Computed values

Within TASK, Li2ZnGeTe4 (space group I-42m, no. 121) is found to have an electron effective mass of 0.30 m_0.
Within HSE06, Mn2CdHgS3Se (space group Pm, no. 6) (remark: not the ground state; without LO-TO splitting) is found to have a highest-frequency Γ mode without LO–TO splitting of 289 1/cm.
Within PBEsol on HSE06 bands + SOC, HfSnS4 (space group P3m1) (+0.75% biaxial strain in the (0001) plane) is found to have a 300 K electron mobility averaged over x, y and z of 27.07 cm²/(V s), a mean μ_e in the strained plane at 300 K of 39.86 cm²/(V s), a μ_e at 300 K (⊥ strained plane) of 1.512 cm²/(V s), a directionally averaged hole mobility at 300 K of 13.54 cm²/(V s) and a mean mobility of holes parallel to the strained plane at 300 K of 8.130 cm²/(V s).
CaIrCuSi2 (space group I-4m2, no. 119) was studied in HSE06, where its calculated energy gap equals 0.00 eV.
Within MACE-MPA-0+D3(BJ) (machine-learned potential), Ba4Hf3O10 (space group I4/mmm, no. 139) (at 2 GPa) is found to have an atomic volume of 15.3 Å³ per atom.
Within r²SCAN, Ga4AlAs3Sb2 (space group R3m, no. 160) (ε_biax = +2.4% in the (10-10) plane) is found to have an atomic volume of 26.0 Å³ per atom.
SrReF6 (space group R-3, no. 148) was studied in optB88-vdW, where its max. atomic spin moment m_s equals 2.490 μB.
K2HfH6 (space group P-62m) was studied in PBEsol, where its atomic volume equals 12.2 Å³ per atom.
Nb4VCrC2N4 (space group Cm) was studied in PET-OMAD-S (machine-learned potential) (remark: without LO-TO splitting), where its highest-frequency Γ mode without LO–TO splitting equals 683 1/cm.
Within PBEsol, RbAsTe2 (space group R3m, no. 160) is found to have a calculated density of 5.258 g/cc, a mean nearest-neighbour distance of 3.080 angstrom, an a of 4.241 angstrom, a unit cell dimension c of 25.28 angstrom and an average distance from the Rb site to its 6 nearest neighbors of 3.611 angstrom.
LuCN2F (space group Cmcm, no. 63) was studied in PET-OMAD-S (machine-learned potential) (remark: doubtful: it relaxed to a cell whose proportions differ from the given one's by over 8%; without LO-TO splitting), where its highest-frequency Γ mode without LO–TO splitting equals 2082 1/cm.
AlGa3O4F4 (space group P-6m2, no. 187) was studied in r²SCAN, where its average ε_∞ equals 2.775, its n_∞ (orientational average) equals 1.666 and its optical anisotropy Δn (n_e − n_o) equals -0.052.
Within r2SCAN+rVV10, ZrTaSnSe6 (space group P3m1, no. 156) is found to have a N(E) within ~0.2 eV of E_F of 0.292 states/eV per atom.
Within SCAN, La4GeP (space group P4/mmm) is found to have a N(E) within ~0.2 eV of E_F of 0.701 states/eV per atom.
SbInSe2 (space group R3m) (on the lattice of AlInSe2) was studied in PBEsol, where its softest optical mode frequency at q = 0 (negative if unstable) equals 81.39 1/cm.
Ba3SrC8 (space group C2, no. 5) was studied in PET-OMat-S (machine-learned potential), where its transverse sound velocity v_t of the polycrystalline aggregate equals 1.683 km s⁻¹ and its θ_D from the mean sound velocity equals 199.7 K.
Within r2SCAN-L, CaF2-type iron disilicide (ε_biax = -1% in the (111) plane) is found to have a N(E) within ~0.2 eV of E_F of 0.872 states/eV per atom, a mean carrier speed at the Fermi energy of 4.024 10⁵ m/s, a strain energy of 1.380 meV per atom and a direction-averaged in-plane stress σ_ip (positive for tension) of -1.608 GPa.
ScAlN2 (space group R-3m, no. 166) (ε_[11-20] = -2.4%, uniaxial) was studied in r2SCANh, where its calculated energy gap equals 1.81 eV.
Within r2SCAN+SOC, V4PdSi5 (space group P4/mmm) is found to have a heat of formation of -0.19 eV per atom.
CaGeTe2 (space group P1, no. 1) was studied in PBE0, where its calculated energy gap equals 1.99 eV.
SrCaBiSbO6 (space group R3) was studied in SevenNet-0 (machine-learned potential) (remark: doubtful: the cell and its end members may not have kept one structure), where its mixing energy relative to Ca2BiSbO6 and Sr2BiSbO6 in the R3 structure equals 13.99 meV per atom.
CdAl4P4Se (space group R3m, no. 160) was studied in r²SCAN, where its calculated energy gap equals 1.87 eV.
Within LDA, Ba3Ga2O6 (space group I4/mmm, no. 139) (remark: doubtful: it includes the strain energy of another functional's geometry) is found to have a heat of formation of -2.70 eV per atom.
BaNiSn3 (space group I4mm, no. 107) (+2% biaxial strain in (001), no Poisson relaxation) was studied in PBEsol, where its calculated energy gap equals 0.00 eV.